1. amorphous-phase InGaZnO4, In atom (bonded to 6 O; 3.94 Å from the defect) at an O vacancy holding one H (charge -1; as H on metal; the missing O was bonded to 1 Ga and 3 Zn; nearest metals Zn at 1.8 Å, Zn at 1.9 Å, Zn at 2.0 Å, Ga at 3.0 Å and In at 3.3 Å): r²SCAN (remark: such values missed their lab check, which had only other elements; a learned potential made the glass; it may ionize in a larger cell; metals trap two of the electrons, and in HSE06 such forms are almost never as stable as charge +1) ¹¹⁵In NMR quadrupolar coupling parameter C_Q 157 MHz, asymmetry η_Q of the quadrupole coupling tensor 0.81